DFT results

Formula	Case	Method	Remark	Binding energy (positive if bound) relative to interstitial F 4.7 Å into the amorphous SiO2 (Fermi level at the VBM of monoclinic HfO2) [eV]	Binding energy (positive if bound) relative to interstitial F 4.7 Å into the amorphous SiO2 (Fermi level at mid-gap of monoclinic HfO2) [eV]
(V_O + F) near the interface of amorphous SiO₂ with overlying monoclinic HfO₂(001)	0.6 Å into the a-SiO₂ from interface 1	DFT (r2SCAN)	one site in one model; not checked against measurements	2.49	2.49